DFT results

r2SCAN+U run on CsRb2CeCl6 (P21/c) finished: shortest Ce–Cl distance = 2.76 Å, shortest Rb–Cl distance = 3.28 Å, shortest Cs–Cl distance = 3.34 Å
r2SCAN+rVV10 run on Ta2PdS5 (Cmcm) finished: shortest Pd–S distance = 2.39 Å, shortest Ta–S distance = 2.45 Å